Simulation summary

compound & space group & case & functional & remark & result \\
\hline
indium zinc oxide (amorphous, 5 In per 1 Zn) & - & In atom (neighbours O at 2.12, 2.14, 2.16, 2.17, 2.19 and 2.28 Å; nearest metal In at 3.13 Å; 2.7 Å from the defect) at interstitial H (charge +1; as a hydroxyl; nearest metals In at 2.6 Å, In at 2.7 Å, In at 2.7 Å, In at 2.8 Å and In at 2.8 Å) & r2SCAN ΔSCF & not checked against measurements; a learned potential made the glass; without the cell's charged background, about 0.2 eV higher per unit of positive charge & core-level In 3d binding-energy shift (relative to its element's mean in the defect-free film) -0.37 eV \\
otherwise clean Si(001)-2×1 & - & band of the C-H stretch of CH bonded to three Si (one mode per cell) at the reacting site before the step Cl* + H* → HCl(g) (at the two atoms of one dimer (Si-Cl and C-H)), 2.4 nm² cell & DFT (PBEsol) & not checked against measurements & infrared intensity (per cell, field normal to the surface) 0.2 km/mol \\
rhombohedral YOF & - & Li interstitial defect & HSE06 hybrid DFT & this charge state isn't settled & distance from the Li atom to its nearest neighbour, F (charge -1) 2.00 Å \\
rhombohedral Bi2Se3 & R-3m & Ce incorporated on the Bi sublattice, with the pure elements as reservoirs & r2SCAN+rVV10 with HSE06 band edges + a polaron self-interaction correction & not checked against measurements & formation energy with Fermi level in mid gap -4.08 eV; most stable charge with Fermi level in mid gap 0.00 e \\
excess Y atom in non-crystalline ZrB2 & - & relaxed from the largest voids, mean over sites & RPBE on r2SCAN geometries & the same calculation in r2SCAN missed its lab check; a learned potential made the glass; the glass settled further at some sites; single hops understate the barrier to diffusion & barrier of the easiest single hop 2.42 eV; solution energy at the easiest hop's saddle (against bulk Y) 3.87 eV \\
CH3 adsorbed on Al/Cu-terminated θ-CuAl2(101) & - & - & detailed balance with unit sticking on optB88-vdW//rev-vdW-DF2 & the same calculation in rev-vdW-DF2 missed its lab check on binding energies & log10 of the desorption rate constant in s⁻¹ (200 °C) -6.4; log10 of the desorption rate constant in s⁻¹ (300 °C) -2.6; log10 of the desorption rate constant in s⁻¹ (400 °C) 0.0 \\
SiH3Cl* → SiH3* + Cl* step on Si-terminated NiSi2(111) at a CH2CHCH2 precoverage of 5.2 nm⁻² & - & 1.15 nm² cell & optB88-vdW//rev-vdW-DF2 & the same calculation in rev-vdW-DF2 missed its lab check on clean surfaces' barriers; the layer has a lower arrangement that the search missed; the surface itself rearranges; the layer rearranges into a higher form than its reference, and a lower one may exist; the search may have missed a lower arrangement of the layer; only an estimate, as no saddle converged & energy of the transition state relative to the gas-phase reactant 1.88 eV; energy of the transition state less that on the clean surface, both relative to the gas 1.63 eV \\
gas-phase formation of PtI2(CO)2 and CH4 from Pt(CH3)I(CO)2 and HI by protonolysis & - & - & PBE0-D3(BJ)//ωB97X-D3(BJ) & the same calculation in ωB97M-V missed its lab check on transition metals' reaction enthalpies & reaction enthalpy at 298 K -122.1 kJ/mol \\
bilayer of GaSe-type Ga2SSe (S-Ga-Ga-Se from the bottom) on HfS2 sliding from AbC AbbA to AbC BccB stacking & - & sites lettered from the bottom, anions in capitals, strained to a common lattice & DFT-LDA & not checked against measurements & lattice constant 3.593 Å; change in the electrostatic potential step (vacuum above minus below) -5.3 mV; switchable 2D polarization (half the magnitude of the change in the vertical dipole per area) 0.023 pC/m; sliding barrier (out of AbC AbbA stacking) 25.50 meV per unit cell; sliding barrier per area (out of AbC AbbA stacking) 2.281 meV/Å²; sliding barrier (out of AbC BccB stacking) 5.51 meV per unit cell \\
low-cristobalite SiO2(101) (single-silanol coverage: 4.9 nm⁻²) & - & band of the bend of CH bonded to two C and Hf (mixed with the C-C stretch of CH bonded to two C and Hf; the highest in wavenumber of 6 such; 4 modes per cell) at the reacting site after the step O-H* + HfCp2Me2 → O-Hf(C5H5)2Me* + CH4, 1.6 nm² cell & DFT (PBEsol) & such values missed their lab check in r2SCAN+rVV10; the product may have lower forms & harmonic wavenumber (intensity-weighted mean) 1427 cm-1 \\
hydroxylated α-Al2O3(0001), with 15.3 bridging OH per nm² & - & reaction O-H* + Si(OMe)4 → O-Si(OMe)3* + MeOH (first ligand exchange), 1.37 nm² cell & RPBE//r2SCAN+rVV10 & r2SCAN+rVV10 missed its lab check on barriers & activation barrier (from the adsorbed state) 1.34 eV; transition-state energy (relative to the separated reactants) 1.76 eV; reverse barrier (from the adsorbed products) 1.38 eV; overall barrier (largest rise from any state to a later one, desorption included) 1.76 eV \\
Y-doped anatase TiO2 with 2 Y substituting for Ti and 1 oxygen vacancy per 24 formula units & - & lowest arrangement found, stress-free, space group Pm & r2SCAN+rVV10 & not checked against measurements & shortest bond of Ti 1.745 Å; largest displacement of Ti from its ideal site 0.30 Å; shortest bond of Y 2.124 Å \\